insertion reaction of SiF2 with the H3Si-F bond | CCSD(T) (PySCF, basis: cc-pV(T+d)Z) | reaction energy: -155.74 kJ/mol